Within HSE06+D3(BJ), a neutral Se interstitial in Hf3ZrSe6Te2 in P2/m (24-atom cell) is found to have a N(E) within ~0.4 eV of E_F of 0.048 states/eV per atom.
Within HSE, Na substituting for Hf (site 3 of 3) in Hf5TaC4N2 in P-3m1 (1 in 15) is found to have a N(E) within ~0.4 eV of E_F of 0.155 states/eV per atom.